| compound | system | method | remark | formation energy (charge +1) [eV] |
|---|---|---|---|---|
| F occupying the oxygen site in a-InGaZnO4 | at an O site originally bonded to Ga at 1.93 Å, Zn at 1.95 Å, Ga at 1.97 Å, Fermi level at the conduction band minimum, against ½F2 and ½O2 | DFT-HSE06 | a learned potential made the glass; not checked against measurements; one site in one model | -1.68 |